Computed values

Within GGA-PBEsol, BaSrW2O8 (I-4) (under biaxial strain of +0.75% in the (001) plane) is found to have a lattice strain Δd/d0 of the (001) planes of -0.736 %. Within GGA-PBEsol, InPbSi (P6_3/mmc) is found to have a frequency of the lowest Γ-point optical mode (negative values denote imaginary frequencies) of 14.91 1/cm.